DFT results

polar orthorhombic (Pca21) ZrO2 with Bi on 12.5% of the cation sites and compensating vacancies on 3.12% of the O sites, stress-free, one quasi-random Zr28Bi4O62 cell by DFT (PBEsol) (remark: not checked against measurements; uncertain, as one strain is very soft) -> bulk modulus (Voigt–Reuss–Hill average) 158 GPa, modulus of rigidity (Hill average) 72 GPa
α-quartz SiO₂ (space group P3₂21), complex formed by substitutional C on the O site and substitutional N on the O site, charge 0, spin 1/2, about C1 symmetry, nucleus: Si with 3 O at 1.62 to 1.64 Å and 1 C at 1.86 Å, 1.86 Å from the atom with the most spin by PBEsol on HSE06 geometries -> local spin population from Voronoi analysis 0.025 electrons
cubic zinc-blende AlN with 8.33% of the cations substituted by Ga, fully relaxed, single Al₄₄Ga₄N₄₈ SQS by DFT-LDA -> lattice parameter a 4.352 angstrom
LaPt (space group Cmcm) by r²SCAN with spin–orbit coupling + Boltzmann transport (remark: the same calculation in r2SCAN missed its lab check) -> electrical resistivity due to phonon scattering at 295 K, current along a 21.5 uOhm cm, ρph along the b axis at 295 K 33.9 uOhm cm, phonon-limited electrical resistivity along c at 295 K 15.9 uOhm cm, ρph,avg at 295 K (average over directions) 21.6 uOhm cm